r²SCAN gives MgPd₂Ga₂ (space group #127) an imaginary part of the interband dielectric function at 3 eV of 8.8 and an imaginary part of the interband dielectric function at 5 eV of 7.8.

r2SCAN+U+rVV10 shifted to the HSE06 gap gives CsLaCo2Br8 (space group R-3) a photon energy hν at the 1 per micron onset of direct absorption of 3.94 eV, a computed absorption onset energy minus bandgap of 0.23 eV, a photon energy hν at the 10 per micron onset of direct absorption of 4.68 eV, an optical absorption coefficient for vertical transitions at a wavelength of 589 nm of 0.00 per μm and an ideal solar conversion efficiency of a 0.5 micron thick PV cell without phonon-assisted absorption of 0.1 %.

r2SCAN+rVV10 gives BaN (space group #12) an elastic constant C44 of 19.0 GPa, an elastic constant C55 of 21.8 GPa, an elastic constant C66 of 23.3 GPa, an elastic constant C15 of 9.7 GPa, an elastic constant C25 of -0.9 GPa and an elastic constant C35 of 21.1 GPa.

r2SCAN+rVV10 gives CsCdAuTe₂ (space group #67) an electron effective mass along the a axis of 0.42 m0, an effective electron mass in the b direction of 0.44 m0 and an effective electron mass in the c direction of 0.80 m0.

r²SCAN gives ZrTiCo₂ (space group #63) a ⟨ε_2^inter⟩ (800–2500 nm) of 19.

r²SCAN predicts that Sc3Fe2Ge7 (space group Cmmm) has a first-neighbor distance r(Fe–Ge) of 2.25 angstrom and a first-neighbor distance r(Sc–Ge) of 2.90 angstrom.

r2SCAN+rVV10 shifted to the HSE06 gap gives Al₂S₂ICl (space group #8) a refractive index n at 53° from [100] (λ = 589 nm) of 1.96, a refractive index n along [010] at λ = 589 nm of 2.03 and an index of refraction at 589 nm for light polarized 28° from the c-axis of 2.10.

r2SCAN+rVV10 predicts that C₃₀H₃₄Co₂N₄O₈ (space group #2) has a first-order pressure coefficient of the electronic gap of -33.1 meV/GPa, a computed V(dE_g/dV) of 0.54 eV, a computed logarithmic volume derivative of the minimum direct bandgap of 0.54 eV, a d ln μ/d ln V of the magnetic moment μ of 0.00 and a bulk modulus of 16.2 GPa.

r²SCAN predicts that LaPdCuGe₂ (space group #129) has a Drude plasma energy ħΩ_p of 4.96 eV, a r.m.s. Fermi speed of 7.08 ×10⁵ m/s, a resistivity–mean free path product (ρλ) of 14.8 ×10⁻¹⁶ Ω m², a minimum unscreened plasma frequency of 3.95 eV, a maximum plasma frequency of 5.40 eV and a ρ_0λ along the best axis of 12.6 ×10⁻¹⁶ Ω m².

r2SCAN+U+rVV10 gives Tl3Mn2GeCl9 (space group P-3m1) a hole effective mass m_h* in the (001) plane of 0.98 m0 and a c-axis hole effective mass of 3.3 m0.

r2SCAN+U predicts that FeTi3Sn2(PO4)6 (space group P1) has a K/G of 1.31, a speed of longitudinal sound waves of 5.37 km/s, a S-wave velocity V_S of 3.30 km/s, an average elastic wave velocity v_m of 3.65 km/s, a Debye characteristic temperature of 460 K and a κ_ph,min of 1.2 W/(m K).

r2SCAN+U predicts that Cs₃Ag₂PuBr₉ (space group #164) has a DOS at the Fermi level of 0.36 per eV per atom.